Calculated properties

- ZrSn3Te4S4 (P2/m): HSE06+D3(BJ) DOS within ~0.4 eV of E_F 0.154 states/eV per atom
- Bi3 Y4 (I-43d, cubic), Bi_Y (q = 0), periodic cell with 28 atoms: HSE06 hybrid DFT DOS within ~0.4 eV of E_F 0.713 states/eV per atom
- PtPd6Cu (P4/mmm), Ag substituting for Cu, 1 in 4: r2SCAN+SOC DOS within ~0.4 eV of E_F 1.361 states/eV per atom
- ScPdSi (P31m), neutral Sc interstitial, 27-atom cell: optB88-vdW DOS within ~0.4 eV of E_F 0.466 states/eV per atom